First-principles data

crystal; system; method; remark; result
H₂O(ads) → OH(ads) + H(ads) on acetylacetonate-covered Ir(211) (1.6 ligands/nm²); 1.82 nm² cell, acac: acetylacetonate; optB88-vdW//rev-vdW-DF2; "the same calculation in rev-vdW-DF2 missed its lab check on clean surfaces' barriers; the layer has a lower arrangement that the search missed; counts from the reactant's rearranged layer; the top may be too high, as its layer is in a higher form than the reactant's; the search may have missed a lower arrangement of the layer"; reverse activation barrier from the separately adsorbed products 1.28 eV
surface reaction H₂O(ads) + Cl(ads) → HCl(ads) + OH(ads) on Mo(110) bearing 5.3 preadsorbed Cl per nm²; slab cell with a surface area of 1.12 nm²; optB88-vdW//rev-vdW-DF2; "the same calculation in rev-vdW-DF2 missed its lab check on clean surfaces' barriers; an adsorbed state may be short-lived; the saddle has no imaginary mode on a rigid slab; the layer rearranges into a higher form than its reference, and a lower one may exist"; reverse activation barrier from the separately adsorbed products 0.21 eV
the reaction SiH2Cl2* → SiH2Cl* + Cl* on Si-terminated NbSi2(10-12) precovered with 6.5 Br per nm²; 1.53 nm² cell; RPBE//rev-vdW-DF2; "the surface itself rearranges; the layer rearranges into a higher form than its reference, and a lower one may exist; only an estimate, as no saddle converged"; "reverse activation barrier from the separately adsorbed products 0.69 eV; ETS − E(gas-phase reactant) 2.22 eV"
the reaction SiH4* → SiH3* + H* on Co/Si-terminated CoSi(100) precovered with 3.4 CO per nm²; 1.17 nm² cell; RPBE//rev-vdW-DF2; -; "reverse activation barrier from the separately adsorbed products 0.42 eV; ETS − E(gas-phase reactant) -0.38 eV"
reaction Ru(Me-amd)2(CO)2* → Ru(Me-amd)(CO)2* + Me-amd* on Ru(10-15) precovered with 17.7 Si per nm²; 1.69 nm² cell, Me-amd: N,N'-dimethylacetamidinate; optB88-vdW//rev-vdW-DF2; "the same calculation in rev-vdW-DF2 missed its lab check on clean surfaces' barriers; the surface itself rearranges; the layer rearranges into a lower form than its reference; the layer is metastable; DFT didn't follow the whole path"; reverse activation barrier from the separately adsorbed products 2.98 eV